Formula	Space group	System	Method	Result	experiment
tetragonal platinous sulfide	-	-	AM05	theoretical smallest valence-to-conduction band gap at the same k-point 0.305 eV	band gap 0.64 eV (tetragonal, B17, polycrystal, thermal gap, p-type)
YCu	Pm-3m	on the lattice of YAg	DFT-LDA	theoretical electronic band gap 0.0 eV	unstrained YCu (B2 (CsCl type), Pm-3m): band gap 0 eV (a metal, no gap)